At the DFT (r2SCAN) level, an O atom (bonded to 1 In, 1 Ga and 2 Zn; to 1 In and 3 Zn without the defect; 3.56 Å from the defect) at interstitial H (charge -1; as a hydroxyl; nearest metals Zn at 2.4 Å, Zn at 2.6 Å, In at 2.8 Å, Zn at 3.2 Å and In at 3.3 Å) in InGaZnO4 (amorphous, low density, 5.53 g/cm³) (remark: such values missed their lab check; a learned potential made the glass; metals trap two of the electrons, and in HSE06 such forms are almost never as stable as charge +1; the sign means little, as η is near 1) shows a nuclear quadrupole coupling constant C_Q of ¹⁷O of -3.31 MHz and an asymmetry η_Q of the quadrupole coupling tensor of 0.99.
At the r2SCAN+rVV10 level, the ligand transfer F* + Zn(CH3)2 → CH3* + ZnF(CH3), which hands CH3 to a top Si atom (originally bonded to 3 O and 1 F) on alpha-cristobalite SiO2 (101) surface bearing 4.9 F per square nanometre (surface unit cell of 1.63 nm²) (remark: not checked against measurements) shows an energy of adsorption before the reaction step (negative if bound) of -0.37 eV, a net reaction energy including product desorption, relative to the separated reactants of 0.25 eV, an energy of the adsorbed product state with respect to the separated reactants of -0.27 eV and an energy change on desorption of the gaseous product of 0.53 eV.